One H2O molecule in TiSi$_{2}$O$_{6}$ with an amorphous structure (at one cell's bottleneck, in a ring of 1 Ti, 5 Si and 6 O atoms, centred 1.7 Å from the nearest atom of the undisturbed glass, closest contact H to O 1.68 Å) was studied in transition-state theory on r²SCAN+rVV10 (remark: not checked against measurements; a learned potential made the glass; may hold only below about 10^-4 Pa; uncertain by an order of magnitude or more; a real film may be far more permeable), where its log10 of the permeability in mol/(m s Pa) (that cell's, dilute gas, 25 °C) equals -21.9.
Within r²SCAN+rVV10//rev-vdW-DF2, the surface reaction CH$_{2}$CHCH(CH$_{2}$)O* + O* ⟶ CH$_{2}$CCH(CH$_{2}$)O* + OH* on the Rh(100) slab (remark: the same calculation in rev-vdW-DF2 missed its lab check) is found to have an activation barrier from the separately adsorbed reactants of 1.38 eV.
Within G0W0@ωB97X-D3(BJ)//ωB97X-D3(BJ), gaseous C5Me5 (name: pentamethylcyclopentadienyl radical) (remark: not checked against measurements) is found to have a binding energy of occupied level 13 (counted from the highest, with levels of like energy grouped) of 15.2 eV, a binding energy of occupied level 14 (counted from the highest, with levels of like energy grouped) of 16.7 eV, a binding energy of occupied level 15 (counted from the highest, with levels of like energy grouped) of 19.2 eV, a binding energy of occupied level 16 (counted from the highest, with levels of like energy grouped) of 19.8 eV, a binding energy of occupied level 17 (counted from the highest, with levels of like energy grouped) of 22.4 eV and a binding energy of occupied level 18 (counted from the highest, with levels of like energy grouped) of 22.9 eV.
Within rev-vdW-DF2 on r²SCAN+rVV10 geometries, the reaction Na-O + H2 → Na-H + H-O of one molecule with one Na-O bond in Na$_{2}$Si$_{2}$O$_{5}$ with an amorphous structure (lowest found in a search over such bonds) (remark: the same calculation in r2SCAN+rVV10 missed its lab check on reaction energies; a learned potential made the glass; the search is unsure in glasses with a metal; the attacked bond doesn't fully break) is found to have a reaction energy (from the free gas and the empty glass, negative if favourable) of 0.54 eV.
As on O's site in wurtzite ZnO in P63mc (net spin 0 μB at charge +3 and 1 μB at charge +2) was studied in HISS (remark: it has rearranged away from the named sites; the same atoms are lower as another defect; a lower electronic state was found; one charge is never the lowest (negative U); from an extrapolated curve; such values missed their lab check), where its relaxation energy (charge +2, from the geometry of charge +3) equals 2.09 eV.
Sn–O bond cleavage by F⁻ in the tin silicate cluster model SnF$_{3}$-OSi(OH)$_{3}$ in aqueous solution (3 further explicit waters, etchant at 1 mol/L, a path on which the metal first binds the new group) was studied in ωB97M-V/SMD//B3LYP-D4 (remark: this method missed its lab check; rough, as its top isn't a saddle; the metal has fewer neighbors than in many solids, so may react far more easily than its film; the metal may hold too few waters; ωB97M-V's barriers on metals are below measured ones; forms with a further bridge, which can be much lower, were left out), where its Gibbs energy barrier at 25 °C (largest rise from the reactants or any minimum reached first) equals 70.5 kJ/mol and its log10 of the Eyring rate per bond in s⁻¹ (25 °C, 1 mol/L of etchant) equals 0.4.
Within r²SCAN ΔSCF on r²SCAN+rVV10 geometries, a surface Ta atom (bonded to H and 10 Ta, and to Si of the adsorbate; 0.1 Å above the adsorbate-free surface's top heavy atom; one of 4 alike) beside the adsorbed product of the step Si2H6 → SiH3* + SiH3* on clean Ta(110) surface (coverage 0.81 per nm²) (remark: its lab check passed, but had no case like this; the product may have lower forms) is found to have a core-level Ta 4f7/2 binding energy (from the Fermi level, calibrated to one measured line) of 21.90 eV, a core-level Ta 4f7/2 binding-energy shift (relative to the substrate's own line) of 0.33 eV, an initial-state part of the Ta 4f7/2 shift (relative to the substrate's own line) of 0.38 eV and a final-state (screening) part of the Ta 4f7/2 shift (relative to the substrate's own line) of -0.05 eV.
Within HSE06, Zn on Sn's site in rutile SnO2 in P42/mnm (charge +2, spin 2, about C2v symmetry, nucleus: Sn with 6 O at 2.06 to 2.10 Å, 4.24 Å from the atom with the most spin, mean of 4 alike) (remark: a lower, rearranged state exists) is found to have a net spin on the atom (in its Voronoi cell) of 0.000 electrons and a net d spin on the atom (in its PAW sphere) of 0.001 electrons.
Within r2SCAN, interstitial H in amorphous In2O3 (in cells of 150 atoms) (remark: a learned potential made the glass; not checked against measurements; the RPA puts such levels lower in energy; some of its traps are shallow in r2SCAN, and may ionise in a larger cell) is found to have a standard deviation over sites of the transition level (+1/-1) of 0.33 eV and a standard deviation over sites of the transition level (+1/-1, after any downhill hop at each charge) of 0.31 eV.
A Cl atom (bonded to B, and to Cu of the surface; one of 2 alike) of intact adsorbed BCl3 on clean Cu(100) surface (coverage 0.99 per nm²) was studied in r²SCAN on r²SCAN+rVV10 geometries, where its Bader charge of Cl (ground state) equals -0.67 e, its Bader charge of Cl (with the core hole, counting its charge) equals -0.06 e and its adsorbate's gain of Bader electrons with the core hole (which overstates the charge transfer) equals 0.58.
Within DD-PBE0 on HSE06 geometries, a substitutional Zn impurity at the Hf site in HfZrO$_{4}$ in Pc, monoclinic (polar orthorhombic phase, Hf and Zr in alternate (001) planes, charge -1, spin 1/2, about C1 symmetry, nucleus: Zr with 7 O at 2.01 to 2.28 Å, 2.28 Å from the atom with the most spin) (remark: this charge is never the stable one) is found to have a quadrupole coupling eQVzz/h of ⁹¹Zr of -36.3 MHz and a net spin on the atom (in its Voronoi cell) of -0.010 electrons.
Within HSE06, a substitutional Zn impurity at the Al site next to an O monovacancy in α-Al$_{2}$O$_{3}$ (charge 0, spin 1/2, about C1 symmetry, nucleus: O with 3 Al at 1.80 to 1.94 Å and 1 Zn at 2.17 Å, 2.17 Å from the atom with the most spin) (remark: the sign means little, as η is near 1) is found to have a quadrupole coupling eQVzz/h of ¹⁷O of 2.75 MHz and a field-gradient asymmetry η of 0.91.
Within harmonic transition-state theory on r²SCAN+rVV10//rev-vdW-DF2, the reaction Ir(acac)(CO)2* → Ir(CH3C(O)CC(CH3)O)(CO)2* + H* on Ir(211) precovered with 7.7 CO per nm² (1.82 nm² cell, acac: acetylacetonate) (remark: the same calculation in rev-vdW-DF2 missed its lab check on clean surfaces' barriers; the barrier may be far too high, as the path may not begin at the reactant's lowest pose; may be too fast, as any rise to the separated fragments isn't counted) is found to have a log10 of the reaction probability per collision from the gas (300 °C, if the layer doesn't block it) of 0.0.
Within rev-vdW-DF2, the band of the Si-O stretch of OH bonded to Si (mixed with the motion of the slab's own bonds; the lower in wavenumber of 2 such; 4 modes per cell) at the reacting site before the step O-H* + SiMe3(OEt) → O-SiMe2(OEt)* + CH4 on amorphous SiO$_{2}$ surface carrying 4.1 × 10¹⁴ OH/cm² (1.5 nm² cell) (remark: one small patch, and a learned potential made the glass) is found to have a mean length of the stretching bonds of 1.635 Å.
Within DD-PBE0 on HSE06 geometries, a substitutional Mg impurity at the Hf site next to a substitutional W impurity at the Hf site in m-HfO$_{2}$ (charge -1, spin 1/2, about C1 symmetry, nucleus: Hf with 7 O at 2.04 to 2.23 Å, 3.42 Å from the atom with the most spin) is found to have a net spin on the atom (in its Voronoi cell) of 0.004 electrons.
the gas-phase ligand exchange SiF4 + SiH2I2 → SiF3I + SiH2FI was studied in PBE0-D3(BJ)//ωB97X-D3(BJ) (remark: not checked against measurements), where its activation enthalpy at 298 K (from separated reactants, singlet path) equals 158.8 kJ/mol.
Within DD-r²SCAN, a substitutional Mn impurity at the Zr site in baddeleyite (ZrO$_{2}$) (net spin 1 μB at charge +2 and 2 μB at charge +1) (remark: the spin is unsure; may be a broken-symmetry spin state; such values missed their lab check) is found to have a vertical emission energy if radiative (electron capture at charge +2) of 4.05 eV.
an O vacancy near the interface of amorphous La2O3 on amorphous HfO2 (2.3 Å into the amorphous HfO2 from interface 1, at a site bonded to 3 Hf) was studied in r2SCAN (remark: one site in one model; not converged with the cell's size; a lower structure may be missing; the same calculation in HSE06 missed its lab check), where its effective correlation energy U (charge +1) equals 0.39 eV.
Within PBEsol on r²SCAN geometries, dissolved Ta in RhSi in Pnma (rich limits set by the pure elements or spontaneous vacancies, ignoring other compounds) (remark: not checked against measurements) is found to have an equilibrium activation energy of diffusion as an interstitial, from its most stable site (Rh-rich) of 4.65 eV and an equilibrium activation energy of diffusion as an interstitial, from its most stable site (Si-rich) of 5.03 eV.
Within HSE06, Mg on Ga's site next to Zn on Ga's site in beta-Ga2O3 in C2/m (charge 0, spin 1, on the Ga site with 4 O at a mean 1.84 Å and the Ga site with 6 O at a mean 2.00 Å, about C1 symmetry, nucleus: Ga with 4 O at 1.81 to 1.89 Å, 1.89 Å from the atom with the most spin) (remark: the ground state is unsure) is found to have a quadrupole coupling eQVzz/h of ⁶⁹Ga of 27.4 MHz, a field-gradient asymmetry η of 0.71, a net spin on the atom (in its Voronoi cell) of -0.006 electrons, a net s spin on the atom (in its PAW sphere) of -0.004 electrons, a net p spin on the atom (in its PAW sphere) of -0.010 electrons and a net d spin on the atom (in its PAW sphere) of 0.004 electrons.
Within PBEsol + harmonic transition-state theory on rescaled r²SCAN geometries and vibrations, $\mathrm{P_{i}}$ diffusion in IrSi in Pnma, orthorhombic (at rest P takes a site of Si and pushes that atom out, in the slowest direction, along [001]) (remark: not checked against measurements; the lowest interstitial has a host atom off its site, which may take a high barrier to reach; in the undisturbed crystal it would dissolve less, bind to vacancies more strongly and perhaps move faster; one saddle of the network is mostly a move of host atoms, with an assumed prefactor; one hop wasn't confirmed by a DFT saddle, so a barrier may be higher; most of the impurity would be trapped at vacancies, so a measured diffusivity would be lower) is found to have a log10 of the diffusivity in m²/s (100 °C) of -26.6, a log10 of the diffusivity in m²/s (400 °C) of -17.7, a log10 of the diffusivity in m²/s (800 °C) of -13.7, an activation energy of diffusion (Arrhenius slope at 400 °C) of 1.46 eV and a log10 of the diffusion prefactor D0 in m²/s (400 °C) of -6.8.
Within PBEsol, Al diffusion along the Σ3 (112)[1-10] symmetric tilt grain boundary in bcc Mo (remark: the same calculation in r2SCAN missed its lab check) is found to have an energy of the substitutional Al above the most stable state of Al there of 0.00 eV and an energy of the pair of substitutional Al and a vacancy on Mo sites above the most stable state of Al there of 2.56 eV.
An O atom (bonded to 1 In and 3 Zn; 3.95 Å from the defect) at interstitial H (charge +1; as a hydroxyl; nearest metals Zn at 2.4 Å, In at 2.8 Å, In at 2.8 Å, In at 2.9 Å and In at 3.2 Å) in a-In-Zn-O (cation ratio In:Zn = 2:1) was studied in r2SCAN (remark: such values missed their lab check; a learned potential made the glass), where its quadrupole coupling C_Q of ¹⁷O equals -1.61 MHz and its field-gradient asymmetry η equals 0.81.
Within r²SCAN on r²SCAN+rVV10 geometries, a C atom (in C6H17HfN2O; bonded to 2 H, N and C; one of 2 alike) of the adsorbed product of the step O-Hf(NEtMe)3* + H2O → O-Hf(NEtMe)2(OH)* + HNEtMe (earlier: Hf(NEtMe)4 binds at O-H and loses NEtMe as HNEtMe) on hydroxylated hexagonal La$_{2}$O$_{3}$(0001) (10.0 OH/nm²) (coverage 0.83 per nm²) (remark: one of several forms of this termination; the surface is metastable, as it has a lower form; the product may have lower forms; a little less sure, as it converged slowly) is found to have a Bader charge of C (with the core hole, counting its charge) of -0.72 e and an adsorbate's gain of Bader electrons with the core hole (which overstates the charge transfer) of 0.13.